Simulation summary

[r2SCAN+rVV10] Mn₂CrSbS₆ (space group I2₁2₁2₁): computed band gap = 0.00 eV
[r²SCAN] MnFe₄N₅ (space group I4/m): computed band gap = 0.00 eV